| Compound | Symmetry | System | Theory | Remark | Result |
|---|---|---|---|---|---|
| hydroxylated MgO(111) surface with 13.1 bridging OH groups per nm² | - | W atom (bonded to 6 F, and to O of the surface) of intact adsorbed WF6, θ = 1.09 nm⁻² | r2SCAN+rVV10 | at best metastable, as a reacted form is lower; a bond of the surface opens | minimum bond distance r_min(W–F) 1.87 Å; longest W-F bond distance 2.01 Å; bond length between adsorbate W and surface O 1.84 Å; z − z(top heavy atom of the adsorbate-free surface) 2.2 Å |
| water attack on Si(OH)2F-OH with Si–O bond rupture under aqueous conditions | - | extra explicit H2O: 3, medium: pure water, mechanism: associative | r2SCAN-D4/SMD//B3LYP-D4 | this method missed its lab check | G(reactant complex) − G(separated reactants) at 25 °C 0.6 kJ/mol; Gibbs free energy change at 25 °C from the separated reactants to transition state 1 (Si-O bond-forming step) 33.9 kJ/mol; free energy of intermediate 1 (adduct) at 25 °C with respect to the separated reactants 29.3 kJ/mol; TS2 free energy vs. free reactants (2 H transfers, 25 °C) 43.6 kJ/mol; Gibbs free energy change from the separated reactants to the second intermediate, an adduct, at 25 °C 34.8 kJ/mol; G(INT3, adduct) − G(separated reactants) at 25 °C 26.1 kJ/mol |
| α-Al2O3 | R-3c, #167 | vacancy-germanium pair (V_O–Ge_Al), net magnetization 0 μB (q = +3), 1 μB (q = +2), metastable geometry for q = +2 | DFT-HSE06 | one charge is never the lowest (negative U); the pair isn't bound at some charges; such values missed their lab check | E_rel (q = +3, from the q = +2 geometry) 1.62 eV; Huang–Rhys factor on the q = +3 potential energy surface, starting from the q = +2 structure 29; effective phonon energy ħΩ in charge state +3, along the +3/+2 configuration coordinate 49 meV; E_rel (q = +2, from the q = +3 geometry) 1.60 eV; Huang–Rhys factor on the q = +2 potential energy surface, starting from the q = +3 structure 28; effective phonon energy ħΩ in charge state +2, along the +3/+2 configuration coordinate 49 meV |
| Be at the Σ3 (111)[1-10] symmetric tilt grain boundary in fcc Cu | - | one solute atom per 0.66 nm² | DFT-PBEsol | only its sign in r2SCAN was checked against measurements | Rice-Wang change in cleavage work per impurity atom (negative when embrittling), impurity at its minimum-energy site on either cleaved surface 0.01 eV |
| amorphous InGaZnO4 with an amorphous SiO2 overlayer (model #2) | - | Si atom (bonded to 3 O at 1.60 to 1.63 Å and 1 N at 1.74 Å; bonded to the added N; 3.3 Å into the amorphous SiO2 from the interface) at an O vacancy with added N (charge +1; 1.6 Å into the amorphous SiO2 from the interface) in a stack | PBEsol ΔSCF on HSE06 geometries | atoms' shifts narrowly missed their lab check; one small model of the interface; the frozen core made Si's shifts 12% too large in test molecules | ΔE_B(Si 2p) referenced to the average line position inside the a-SiO2 layer without the defect -0.07 eV; initial-state term of the Si 2p XPS chemical shift, measured from the mean peak position within the amorphous SiO2 layer of the model without the defect 0.29 eV; Si 2p binding energy shift arising from final-state effects, relative to the average line inside the amorphous SiO2 in the absence of the defect -0.36 eV |
| non-crystalline Ga-Zn oxide of metal composition Ga:Zn = 2:1 | - | Ga atom (neighbours O at 1.90, 1.91, 1.94, 1.94 and 1.94 Å; nearest metal Ga at 2.88 Å; 2.41 Å from the defect) at interstitial H (charge +1; as a hydroxyl; nearest metals Zn at 2.3 Å, Ga at 2.4 Å, Ga at 2.9 Å, Zn at 3.0 Å and Ga at 3.1 Å) | LAK ΔSCF on r2SCAN geometries | not checked against measurements; a learned potential made the glass; includes a lasting rearrangement of the glass; without the cell's charged background, about 0.2 eV higher per unit of positive charge | Ga 2p chemical shift in binding energy, referenced to the average of all Ga sites in the defect-free film 0.12 eV |
| wurtzite AlN | P63mc, #186 | oxygen-boron pair (O_N–B_Al), charge 0, spin 1/2, about Cs symmetry, nucleus: Al with 4 N at 1.88 to 1.93 Å and 1 B at 2.46 Å, 2.46 Å from the atom with the most spin, mean of 2 alike | DD-PBE0 on HSE06 geometries | - | ²⁷Al C_Q -2.31 MHz; net unpaired spin inside the atomic Voronoi polyhedron 0.068 electrons |
| gaseous Zr(NCO)(NMe2)3 | - | name: tris(dimethylamido)(isocyanato)zirconium | PBE0-D3(BJ)//ωB97X-D3(BJ) | not checked against measurements | vertical IP 7.83 eV; first adiabatic ionization energy 7.11 eV; adiabatic electron affinity 0.05 eV; VDE (anion) 0.81 eV |
| CH3OH* → CH3* + OH* on Ir(111) precovered with 9.7 O atoms/nm² | - | in-plane cell area 1.03 nm² | r2SCAN+rVV10//rev-vdW-DF2 | the same calculation in rev-vdW-DF2 missed its lab check on clean surfaces' barriers; the layer rearranges into a higher form than its reference, and a lower one may exist; the barrier may be too high, as the path starts above the reactants' lowest state; the search may have missed a lower arrangement of the layer | forward barrier E_a,fwd, referenced to the adsorbed reactant 2.49 eV; reverse activation barrier from the separately adsorbed products 1.84 eV |
| magnesium- and titanium-codoped wurtzite GaN, with 8.33% and 8.33% of cation sites occupied, respectively | - | (0001) film, 0% biaxial strain, Ga40Mg4Ti4N48 SQS cell, homogeneous polarization switching via the h-BN-like structure | DFT (LDA) | the same calculation in r2SCAN+rVV10 missed its lab check; real films switch at far lower fields | intrinsic coercive field for forward switching, from the steepest slope of the energy path 36.0 MV/cm; E_c,int from the path's maximum slope, backward direction 34.3 MV/cm |
| self-trapped holes (a peroxide at charge +2) in amorphous Ga-Zn oxide (Ga:Zn = 1:5) | - | around an O site at the top of the valence band, on atoms within a few Å, Zn neighbours originally at 1.90, 1.98, 1.98 and 2.01 Å, Fermi level at the CBM, referenced to the perfect film | DFT-HSE06 | a learned potential made the glass; not checked against measurements, and a related check on crystals missed; a single hole may be bound too weakly; one site in one model; includes a lasting rearrangement of the glass | energy required to form the defect in charge state +1 2.23 eV |
| clean (0001) surface of Co | - | reaction NMe2* → NMe* + CH3* (ligand's decomposition on a metal; following HNMe2 → NMe2* + H), A = 0.84 nm² per surface cell | transition-state theory on rev-vdW-DF2//r2SCAN+rVV10 | not checked against measurements | common logarithm of the reaction rate constant over the barrier (s⁻¹) at T = 100 °C -3.2; common logarithm of the reaction rate constant over the barrier (s⁻¹) at T = 200 °C 0.3; common logarithm of the reaction rate constant over the barrier (s⁻¹) at T = 300 °C 2.6; common logarithm of the reaction rate constant over the barrier (s⁻¹) at T = 400 °C 4.2 |
| amorphous In-Ga-Zn oxide (In:Ga:Zn = 3:1:1) | - | O atom (of a hydroxyl; neighbours Ga at 1.93 Å (which has 5 O), Ga at 2.11 Å (6 O), In at 2.62 Å (6 O); H at 0.982 Å; 0.98 Å from the defect) at interstitial H (charge +1; as a hydroxyl; nearest metals Ga at 2.4 Å, In at 2.6 Å, Ga at 2.6 Å, In at 2.9 Å and In at 2.9 Å), 1 eV broadening, energy scale calibrated to ZnO's measured peak | r2SCAN with half a core hole | not checked against measurements; a learned potential made the glass | O K-edge absorption cross section at the 1st of 3 peaks 1.01 Mb; σ_peak (O K-edge, 2nd of 3 peaks) 1.39 Mb; maximum cross-section of the 3rd of 3 peaks in the O K-edge absorption spectrum 1.21 Mb |
| Al(acac)(CH3)* → Al(CH3)* + acac* on Ru(10-11) | - | acac: acetylacetonate | r2SCAN+rVV10//rev-vdW-DF2 | this method puts whole depositions too far uphill | reaction energy at infinite separation of the adsorbed species 0.22 eV |
| Zn substituting for Hf near the a-HfO2/a-InGaZnO4 interface | - | d = 0.5 Å from interface 2 into a-HfO2, local coordination 8 × O | DFT-HSE06 | one site in one model; includes a wider rearrangement of the stack; involves a charge at which the stack's own anions bond to each other; not converged with the cell's size; this method missed its lab check | Hubbard U of the defect level, U_eff, with q = +1 as the middle charge state -0.25 eV; Hubbard U of the defect level, U_eff, with q = 0 as the middle charge state 0.61 eV |
| Al(N(CH3)2) adsorbed on Al-terminated Ni2Al3(10-11) | - | - | rev-vdW-DF2 | - | adsorbate net charge from Bader charge analysis -0.54 e; change in work function due to adsorption of one adsorbate per 1.21 nm² -0.28 eV; highest harmonic wavenumber of the adsorbate 2994 cm-1 |
| orthorhombic NiSi | Pnma, #62 | Ga–O complex, with Ga substituting for Si and O sitting off-center in the Ni vacancy,, MnP-type lattice, 96-site simulation cell, pair at r = 2.03 Å, nominal site separation 2.31 Å, coordination shells share no host atoms, 2 Si around O | DFT-r2SCAN | not checked against measurements; may include binding to the vacancy beside O | binding energy (positive for attraction) 0.163 eV |
| pristine (001) facet of C54-type TiSi2 | - | surface Ti atom (bonded to 8 Si, and to Cl of the adsorbate; 0.1 Å above the adsorbate-free surface's top heavy atom; one of 3 alike) beside reacted InCl3 (split into In (on Si) and 3 × Cl (on Ti)), θ = 0.64 nm⁻² | PBEsol ΔSCF on r2SCAN+rVV10 geometries | its lab check passed, but had no case like this; the thin slab distorts; the surface is metastable, as it has a lower form; other products may be lower | Ti 2p3/2 chemical shift referenced to the substrate's own Ti 2p3/2 line 0.81 eV |
| V_O–F pair near the monoclinic HfO2(001)/amorphous SiO2 heterointerface | - | m-HfO2 side of interface 1, defect-interface separation 0.2 Å | HISS | one site in one model; a metastable level in HSE06; the defect moves or rebonds away from this site; includes a wider rearrangement of the stack; its depth differs with its charge; the same calculation in HSE06 missed its lab check | (+1/0) charge transition level above the VBM of monoclinic HfO2 5.07 eV; (0/-1) charge transition level above the VBM of monoclinic HfO2 5.11 eV |
| monoclinic HfO2 | P21/c, #14 | tin-calcium pair (Sn_Hf–Ca_Hf), net charge -2 e | DFT-r2SCAN | - | Bader charge of one O atom 0.8 Å from the defect center -1.29 e; Bader charge of one O atom 2.3 Å from the defect center -1.30 e; Bader charge of one O atom 2.4 Å from the defect center -1.30 e; Bader charge of one O atom 2.5 Å from the defect center -1.34 e; Bader charge of one Hf atom 2.8 Å from the defect center 2.63 e; O Bader charge averaged over 2 atoms of the type with the lower signed value among 2 types 3.1 Å from the defect center -1.31 e |
| a shorted capacitor of polar (Pca21) Hf0.5Zr0.5O2 (001) on Ti-ended TiN(111) and under Mo(110) | - | 8 cation planes thick, ordered alloy, rock-salt TiN and bcc Mo strained to fit the film, abrupt single-domain model, polarization counted from cubic fluorite, at the top electrode | PBEsol with a finer k-mesh on r2SCAN+rVV10 geometries | the same calculation in r2SCAN+rVV10 missed its lab check; includes any change in the interface's bonding | change in electron Schottky barrier height on polarization reversal (P away from minus toward the electrode) -0.13 eV |
| PF3-precovered Mo(110) (3.6 PF3 per nm²) with adsorbed CH3CH2OH | - | in-plane cell area 1.12 nm² | optB88-vdW//rev-vdW-DF2 | the same calculation in rev-vdW-DF2 missed its lab check on clean surfaces | adsorption energy (negative values indicate binding) -1.40 eV; change in E_ads with respect to the pristine surface (positive = less strongly bound) -0.44 eV |
| F at the asymmetric 61.9° grain boundary (1 -5 5)/(-7 -1 1) (Σ17) in fluorite CoSi2 | - | energetically lowest configuration sampled, 3.96 solute atoms per square nanometre | DFT-r2SCAN | not checked against measurements; the solute changed the boundary's structure; a lower structure may exist | mean energy change per solute atom on segregation from its lowest-energy site in bulk CoSi2 (negative if trapped) -1.81 eV |
| rutile SnO2 | P42/mnm, #136 | zinc-antimony pair (Zn_Sn–Sb_Sn), charge 0, spin 1/2, about Cs symmetry, nucleus: Sb with 6 O at 1.94 to 2.03 Å, part of the defect, 4.99 Å from the atom with the most spin | DD-PBE0 on HSE06 geometries | the isotropic part lacks core polarization | A_iso(¹²¹Sb) -0.01 MHz; anisotropic ¹²¹Sb hyperfine constant b (A∥ = a + 2b) 0.15 MHz |